Calculated properties

crystal  symmetry  case  method  remark  result
Ga2AlBAs4  Pmm2  -  r²SCAN+D3(BJ)  -  E_f 0.25 eV/atom
Ti₂Nb₃C₂N₃  #38  -  SevenNet-0 (machine-learned potential)  without LO-TO splitting  highest phonon wavenumber at q = 0 (without LO–TO splitting) 575 1/cm
MgZnGe₂O₆  #146  biaxial ε_∥ = -2%, (0001) plane  HSE06@PBE  -  computed direct gap E_g,dir 5.266 eV
Pb2InNbO6  Amm2  -2% biaxial strain in the (100) plane  PBE  -  cell volume per atom 14.7 Å3/atom